YPd4Sb2(001) surface (P42/mnm), 4.3 Å film
functional: SevenNet-0 (machine-learned potential)
surface energy per unit area: 0.91 J m-2

scheelite-type yttrium orthovanadate(101) surface (I41/a), 9.1 Å film
functional: HSE
surface energy per unit area: 0.93 J m-2

potassium hexafluoroarsenate(11-20) surface (R-3m), 3.7 Å film
functional: r2SCAN+D3(BJ)-ATM
surface energy per unit area: 0.17 J m-2

NbW4(110) surface (C2/m), 4.2 Å film
functional: PET-OMat-S (machine-learned potential)
surface energy per unit area: 3.24 J m-2